Within GGA-PBE, Zn3SSeTe (P3m1) is found to have a hole effective mass mh* harmonically averaged over directions of 0.244 m0.
Within r²SCAN, Cs2Se3 (Cmc21) is found to have an elastic-constant Debye temperature TD of 119.4 K.